At the r2SCAN+D3(BJ)-ATM level, NbWSe3Te [P3m1] shows a density of states within about 0.2 eV of the Fermi level of 0.532 states/eV per atom. At the DFT-r2SCAN level, SnCu2 [#164] shows a volume of 15.6 Å³/atom. According to rVV10, Pt2SnS4Se2 [#156] has a volume of 21.5 Å³/atom. According to DFT-HSE06, Sc3SbGa4O12 [#3] has an energy of formation of -2.46 eV/atom.